DFT results

r2SCAN meta-GGA run on trigonal Hf1 N2 Zr3 (P-3m1, no. 164) finished: bulk modulus K = 163 GPa
r2SCAN meta-GGA run on monoclinic Ca1 Hf15 Si16 (Cm, no. 8) finished: bulk modulus K = 150 GPa
r2SCAN meta-GGA run on Ta6Co16Si7 (Fm-3m) finished: bulk modulus K = 244 GPa
r2SCAN+rVV10 run on Li13Mg3 (Amm2) finished: bulk modulus K = 17 GPa
r2SCAN meta-GGA run on orthorhombic cadmium orthovanadate (Cd3V2O8) (Cmce, no. 64) finished: bulk modulus K = 103 GPa
r2SCAN meta-GGA run on monoclinic As3 Fe4 Ge1 (Pm, no. 6) finished: bulk modulus K = 85 GPa
r2SCAN meta-GGA run on monoclinic Cu2 Hg1 Se3 Sn1 Te1 (Cm, no. 8) finished: bulk modulus K = 57 GPa
r2SCAN meta-GGA run on HfTaGaC (P-3m1) finished: bulk modulus K = 177 GPa
r2SCAN meta-GGA run on monoclinic O5 Ti2 V1 (C2/c, no. 15) finished: bulk modulus K = 197 GPa
r2SCAN+U run on orthorhombic yttrium cobaltite finished: bulk modulus K = 219 GPa
r2SCAN+U run on Mn5V4O12 (C2/c) finished: bulk modulus K = 168 GPa
r2SCAN meta-GGA run on MgZnSnO4 (P4122) finished: bulk modulus K = 156 GPa
r2SCAN meta-GGA run on NaCaVO4 (Cmcm) finished: bulk modulus K = 80 GPa
r2SCAN meta-GGA run on BaHg (Pm-3m) finished: bulk modulus K = 27 GPa
r2SCAN+rVV10 run on tetragonal Bi1 Co2 Ho5 (I4/mcm, no. 140) finished: bulk modulus K = 60 GPa
r2SCAN meta-GGA run on rhombohedral Hf5 N8 Sc3 (R-3m, no. 166) finished: bulk modulus K = 254 GPa
r2SCAN meta-GGA run on orthorhombic La5 Sn2 Te2 (Cmce, no. 64) finished: bulk modulus K = 50 GPa
r2SCAN+rVV10 run on triclinic Ge4 S1 Se3 (P-1, no. 2) finished: bulk modulus K = 29 GPa
r2SCAN meta-GGA run on tetragonal F6 O1 Sr4 (P4_2/nmc, no. 137) finished: bulk modulus K = 70 GPa
DFT-LDA run on hexagonal Au1 In3 Pd5 (P6_3/mcm, no. 193) finished: bulk modulus K = 169 GPa
r2SCAN+U run on triclinic Co7 Cu1 O48 Sr16 Te8 (P-1, no. 2) finished: bulk modulus K = 138 GPa
r2SCAN+rVV10 run on luzonite-type InGa3P4 finished: bulk modulus K = 84 GPa
r2SCAN+rVV10 run on orthorhombic Pb1 Sc3 Te2 (Immm, no. 71) finished: bulk modulus K = 67 GPa
r2SCAN meta-GGA run on orthorhombic C3 O1 Sc1 Zr3 (Amm2, no. 38) finished: bulk modulus K = 214 GPa